Calculated properties

Q: What does DFT (PBEsol) give for a neutral N vacancy (site 3 of 3) in Ga₄N₃As (space group Pm) (32 atoms/cell)?
A: The density of states within about 0.4 eV of the Fermi level is 0.150 states/eV per atom.

Task: estimate the DFT (PBEsol) result for Sc5PSe4 (space group I4/m).
Answer: density of states within about 0.4 eV of the Fermi level 0.494 states/eV per atom

Task: estimate the OFR2 result for a neutral Mn antisite on the Cr site in CrMn₂Si (space group P4/mmm) (32 atoms/cell).
Answer: density of states within about 0.4 eV of the Fermi level 0.704 states/eV per atom, spin polarisation near the Fermi level 5.17 %, net spin moment of the cell 1.792 μB and largest spin moment on one atom 1.897 μB

Task: estimate the DFT (PBEsol) result for a neutral Sc antisite on the Cu site (site 3 of 3) in CaSc₂Cu₉ (space group C2/m) (36 atoms/cell) (remark: doubtful: the k-mesh, or the interpolation on it, may be too coarse).
Answer: density of states within about 0.4 eV of the Fermi level 0.627 states/eV per atom

Task: estimate the DFT (PBEsol) result for B2 nickel monoaluminide (space group Pm-3m).
Answer: density of states within about 0.4 eV of the Fermi level 0.435 states/eV per atom

Q: What does r2SCAN+D3(BJ)-ATM give for substitutional S on the N site (next to 6 Mo) in TiMo₃N₄ (space group P6₃/mmc) (substitution level 1/16)?
A: The density of states within about 0.4 eV of the Fermi level is 0.492 states/eV per atom.

Q: What does DFT (r2SCAN) give for a neutral Sc vacancy in MgScCo₄B₄ (space group P4/mmm) (40 atoms/cell)?
A: The density of states within about 0.4 eV of the Fermi level is 0.360 states/eV per atom.

Task: estimate the HSE12 result for Ga substituting for Nb in AlB2-type NbB2 (space group P6/mmm) (6.25% Ga).
Answer: density of states within about 0.4 eV of the Fermi level 0.270 states/eV per atom

Q: What does r2SCAN+SOC give for substitutional W on the Hf site in HfMoGe (space group P31m) (substitution level 1/9)?
A: The density of states within about 0.4 eV of the Fermi level is 0.752 states/eV per atom.

Task: estimate the r2SCAN+D3(BJ) result for a neutral Ge antisite on the Si site (site 1 of 6) in SnSi₃C₂Ge₂ (space group P3m1) (48 atoms/cell).
Answer: density of states within about 0.4 eV of the Fermi level 0.100 states/eV per atom

Q: What does DFT (r2SCAN) give for HfZn₃Ga₃ (space group R-3m)?
A: The density of states within about 0.4 eV of the Fermi level is 0.258 states/eV per atom.

Task: estimate the hybrid DFT (HSE06) result for a neutral Al vacancy (site 1 of 4) in InAl2N2As (space group Cm) (36-atom cell) (remark: doubtful: a label or description may not fit the structure that was computed).
Answer: density of states within about 0.4 eV of the Fermi level 0.058 states/eV per atom

Q: What does DFT (LDA) give for a neutral Nb vacancy in Cs₂NbBr₂I₄ (space group I4/mmm) (36 atoms/cell)?
A: The density of states within about 0.4 eV of the Fermi level is 0.641 states/eV per atom.

Task: estimate the r2SCAN+rVV10 result for a neutral Pt antisite on the Ti site in Ti₂Pt₃Ni₃ (space group Pmmm) (32 atoms/cell).
Answer: density of states within about 0.4 eV of the Fermi level 0.613 states/eV per atom

Task: estimate the DFT (r2SCAN) result for Ir substituting for Pt in RhPtSi (space group F-43m) (1 in 8).
Answer: density of states within about 0.4 eV of the Fermi level 0.351 states/eV per atom

Task: estimate the DFT (PBEsol) result for V₄Mo₂MnFe (space group Pmm2) (remark: doubtful: the average over energy may be far from the value at the Fermi level itself, and can even change the other way).
Answer: density of states within about 0.4 eV of the Fermi level 0.741 states/eV per atom

Q: What does DFT (PBEsol) give for substitutional Mo on the Ti site in CaTi₂O₄ (space group Cmcm) (substitution level 1/12)?
A: The density of states within about 0.4 eV of the Fermi level is 0.387 states/eV per atom, the net spin moment of the cell is 0.086 μB and the largest spin moment on one atom is 0.394 μB.

Q: What does DFT (r2SCAN) give for a neutral Sn antisite on the Ti site in TiTaSn₄ (space group I4/mcm) (24 atoms/cell)?
A: The density of states within about 0.4 eV of the Fermi level is 0.559 states/eV per atom.

Task: estimate the hybrid DFT (HSE06) result for O substituting for N (site 2 of 4) in Zr2Ti4NbN7 (space group R-3m) (14.3% O).
Answer: density of states within about 0.4 eV of the Fermi level 0.332 states/eV per atom

Task: estimate the hybrid DFT (HSE06) result for SrLaCu₂As₂ (space group P-3m1).
Answer: density of states within about 0.4 eV of the Fermi level 0.278 states/eV per atom

Task: estimate the DFT (r2SCAN) result for Ni substituting for Ti in β-Ti3Au (space group Pm-3n) (1 in 24).
Answer: density of states within about 0.4 eV of the Fermi level 0.964 states/eV per atom

Q: What does DFT (PBEsol) give for CaMg5La2 (space group C2/m)?
A: The density of states within about 0.4 eV of the Fermi level is 0.846 states/eV per atom.

Task: estimate the hybrid DFT (HSE06) result for La₅Sn₂O₁₂ (space group C2/m).
Answer: density of states within about 0.4 eV of the Fermi level 0.742 states/eV per atom

Task: estimate the r2SCAN+rVV10 result for L21 TiPd₂Sn.
Answer: density of states within about 0.4 eV of the Fermi level 0.593 states/eV per atom

Q: What does DFT (PBEsol) give for the neutral Ru self-interstitial in La₈RuIrPt₂ (space group P2/m) (24 atoms/cell)?
A: The density of states within about 0.4 eV of the Fermi level is 0.889 states/eV per atom.

Task: estimate the DFT (LDA) result for ZrTaNi₄ (space group F-43m).
Answer: density of states within about 0.4 eV of the Fermi level 1.184 states/eV per atom

Task: estimate the r2SCAN+rVV10 result for Mn₆SiGe (space group P4/mmm) (remark: doubtful: the cells may be in different spin or electronic states, so their differences needn't come from the stated change).
Answer: density of states within about 0.4 eV of the Fermi level 0.622 states/eV per atom, spin polarisation near the Fermi level 32.09 %, largest spin moment on one atom 3.204 μB and energy of mixing from Mn3Ge and Mn3Si in the Fm-3m structure -9.750 meV/atom

Q: What does AM05 give for ZrTi5C6 (space group P-3m1)?
A: The density of states within about 0.4 eV of the Fermi level is 0.169 states/eV per atom.

Task: estimate the hybrid DFT (HSE06) result for substitutional Lu on the La site in LaAuBi₂ (space group P4/nmm) (substitution level 1/8).
Answer: density of states within about 0.4 eV of the Fermi level 0.309 states/eV per atom

Q: What does DFT (r2SCAN) give for substitutional Pd on the Pt site in PtAg₃ (space group P-6m2) (substitution level 1/9)?
A: The density of states within about 0.4 eV of the Fermi level is 0.320 states/eV per atom.

Task: estimate the DFT (r2SCAN) result for Cd substituting for Mg in MgScPt (space group P31m) (1 in 9).
Answer: density of states within about 0.4 eV of the Fermi level 0.701 states/eV per atom

Q: What does DFT (r2SCAN) give for a neutral Ga vacancy (site 1 of 2) in MgPt₁₂Ga₃ (space group P4/mmm) (32 atoms/cell)?
A: The density of states within about 0.4 eV of the Fermi level is 0.683 states/eV per atom.